Q: What does r²SCAN give for Sr5InAl8 in R-3m?
A: The In 5s electron count per atom (filled states) is 1.2, the In 5s-band center vs. EF (occupied states) is -5.60 eV, the In 5p electron count per atom (filled states) is 2.5, the In 5p-band center vs. EF (occupied states) is -2.46 eV, the Al 3p electron count per atom (filled states) is 2.6 and the Al 3p-band center vs. EF (occupied states) is -2.39 eV.

Q: What does r²SCAN give for YbSn in P4/mmm?
A: The σ_abs/V for a small spherical nanoparticle in water at λ = 400–700 nm is 18 μm²/μm³ and the σ_abs/V for a small spherical nanoparticle in water at λ = 700–1350 nm is 5.1 μm²/μm³.

Task: estimate the r²SCAN result for Zr10GeSb6 in P-31m.
Answer: shear modulus μ 63.5 GPa, Young's modulus E 162 GPa, Poisson's ratio ν 0.28, mass per unit volume 7.68 g/cc, B 120 GPa and A^U 0.38

Q: What does r²SCAN give for NbCo2Ni in R-3m?
A: The ρ × λ (worst axis) is 25.6 ×10⁻¹⁶ Ω m² and the spin polarisation of the current is -30 %.

Task: estimate the r²SCAN result for Sr2NiSn6 in P-3m1.
Answer: bare conduction-electron plasma energy Ep 4.54 eV, minimum unscreened ħω_p over polarizations 4.03 eV, lowest plasmon excitation energy 12.80 eV, plasmonic figure of merit −ε′/ε″ at 633 nm 0.34, absorptance averaged over the solar spectrum in the opaque limit 35 % and visible light transmittance of a 10 nm film 21 %

Q: What does HSE give for BaCuCrSe3 in P2_1/m?
A: The calculated band-gap energy is 1.07 eV.

Task: estimate the r2SCAN+rVV10 result for C9H14Br5Cu2N in P-1.
Answer: bulk modulus B0 13 GPa

Task: estimate the r²SCAN result for Ni2Ge in P4/nmm.
Answer: shear modulus μ 21.6 GPa, Young's modulus E 62.2 GPa, Poisson's ratio ν 0.44, mass per unit volume 8.69 g/cc, B 179 GPa and A^U 50

Task: estimate the HSE result for C10H7CuN7O in P-1.
Answer: calculated band-gap energy 3.80 eV

Q: What does r²SCAN give for Cs4(HSeO4)(HSO4)3 in P1?
A: The average Bader charge of Cs is 0.93 e, the average Bader charge of H is 0.66 e, the average Bader charge of Se is 2.94 e, the average Bader charge of S is 4.03 e and the average Bader charge of O is -1.34 e.

Q: What does r²SCAN give for Ta2NbPt in P4_2/mmc?
A: The Ta-site Vzz is 7.94 ×10²¹ V/m², the ηQ(Ta) is 0.86, the Ta NQCC (absolute value) is 609 MHz, the highest Ta NQR frequency is 120 MHz, the Nb-site Vzz is 9.68 ×10²¹ V/m² and the ηQ(Nb) is 0.00.

Task: estimate the r2SCAN+U result for Fe(SeO4)Cl in P4/nmm.
Answer: Fe-site Vzz 6.02 ×10²¹ V/m², ηQ(Fe) 0.00, Se-site Vzz 4.05 ×10²¹ V/m², ηQ(Se) 0.00, Cl-site Vzz 17.9 ×10²¹ V/m² and ηQ(Cl) 0.00

Task: estimate the r²SCAN result for Sr2Au4GaGe3 in P-4m2.
Answer: ρ × λ (worst axis) 19.3 ×10⁻¹⁶ Ω m²

Task: estimate the r2SCAN+rVV10 result for Ba2La2Sb2O in I4/mmm.
Answer: avg. Bader vol. (Ba) 31.7 Å3, avg. Bader vol. (La) 23.7 Å3, avg. Bader vol. (Sb) 50.2 Å3 and avg. Bader vol. (O) 14.9 Å3

Q: What does r²SCAN give for La2Cu4Ga3Sn in P-4m2?
A: The Cu–Ga nearest-neighbor distance is 2.45 Å, the Cu–Sn nearest-neighbor distance is 2.60 Å and the La–Cu nearest-neighbor distance is 3.25 Å.

Task: estimate the r²SCAN result for LaHf2CuP4 in Cmcm.
Answer: σ_abs/V for a small spherical nanoparticle in water at λ = 400–700 nm 11 μm²/μm³ and σ_abs/V for a small spherical nanoparticle in water at λ = 700–1350 nm 3.3 μm²/μm³